First-principles data

Compound & System & Theory & Result \\
\hline
MoTe2 & Sb substituting for Te in a sheet, 4.17% Sb & GGA-PBEsol & thickness between the outermost atoms 3.784 Å; average of the 3 shortest interatomic distances from the doping site 2.764 Å; relative change in area per atom -0.674 % \\
chromium silicon telluride (CrSiTe$_3$) & neutral antisite chromium on the silicon sublattice in a sheet, 30-atom cell & r2SCAN meta-GGA & thickness between the outermost atoms 3.485 Å; average outward displacement of the defect's nearest neighbors -0.036 Å; largest displacement magnitude among host-lattice atoms 0.445 Å \\
Bi$_2$InSbTe$_3$Se$_3$ & neutral antisite indium on the tellurium sublattice (next to 2 Bi, 2 In and 2 Sb) in a sheet, 20-atom cell & GGA-PBE & thickness between the outermost atoms 7.766 Å; average outward displacement of the defect's nearest neighbors 0.045 Å; largest displacement magnitude among host-lattice atoms 0.459 Å \\
TaWMoS$_6$ & neutral missing sulfur atom (next to 1 Ta and 2 W) in a sheet, 27-atom cell & GGA-PBEsol & thickness between the outermost atoms 3.123 Å; average outward displacement of the defect's nearest neighbors 0.000 Å; largest displacement magnitude among host-lattice atoms 0.070 Å \\
germanium diselenide (GeSe$_2$) & germanium-site aluminum in a sheet, 8.33% Al & GGA-PBE & thickness between the outermost atoms 3.148 Å; average of the 4 shortest interatomic distances from the doping site 2.431 Å; relative change in area per atom -0.835 % \\
ordered MoS$_{1.5}$Se$_{0.5}$ & sulfur-site phosphorus (site 2 of 3) in a sheet, 8.33% P & r2SCAN meta-GGA & thickness between the outermost atoms 3.260 Å; average of the 3 shortest interatomic distances from the doping site 2.382 Å; relative change in area per atom 0.949 % \\
ordered Mg$_{0.5}$Cd$_{0.5}$Cl$_2$ & neutral missing cadmium atom in a sheet, 24-atom cell & GGA-PBEsol & thickness between the outermost atoms 3.327 Å; average outward displacement of the defect's nearest neighbors -0.182 Å; largest displacement magnitude among host-lattice atoms 0.884 Å \\
carbon (C) & substitutional phosphorus in a sheet, 1.39% P & r2SCAN meta-GGA & thickness between the outermost atoms 1.334 Å; average of the 3 shortest interatomic distances from the doping site 1.721 Å; relative change in area per atom 0.459 % \\